H$_2$MgHgO$_2$F$_2$ (Pm) | SevenNet-0+D3(BJ) (machine-learned potential) (remark: doubtful: the cell and its end members may not have kept one structure) | E$_{mix}$ (ref. HMgOF and HHgOF, both Pmn21): 24.22 meV per atom